With r²SCAN, we obtain for Te2SO4F6 (P212121) an electron effective mass m_n* (density of states) of 8.0 m₀, an electron effective density of states (Nc) at room temperature of 5.7e+20 cm⁻³, a spacing of the two lowest CBs of 0.00 eV, a m_h* of 3.2 m₀, a valence band DOS mass of 4.3 m₀ and an effective valence band density of states (300 K) of 2.2e+20 cm⁻³.

Calculations on CuLu₂O₁₄S₂Te₂ (P1̄, triclinic) with r²SCAN yield an electron effective mass m_n* (density of states) of 18 m₀, an electron effective density of states (Nc) at room temperature of 1.8e+21 cm⁻³, a separation between the lowest conduction band and the next one of the same spin of 2.03 eV, a m_h* of 30 m₀, a valence band DOS mass of 13 m₀ and an effective valence band density of states (300 K) of 1.1e+21 cm⁻³.